Simulation summary

| Formula | System | Functional | Remark | Integrated IR absorption intensity per cell, summed over both in-plane polarisations [km/mol] |
|---|---|---|---|---|
| low-cristobalite SiO₂(101) (single-silanol coverage: 4.9 nm⁻²) | band of the O-C stretch of CH3 bonded to O (the lower in wavenumber of 2 such; one mode per cell) at the reacting site after the step O-Hf(OMe)3* → O-HfH(OMe)2* + H2C=O (earlier: Hf(OMe)4 monomer binds at O-H and loses OMe as MeOH), 1.6 nm² per periodic cell | PBEsol | not checked against measurements; another conformer than in r2SCAN+rVV10; the product may have lower forms; rough, from few k-points | 310 |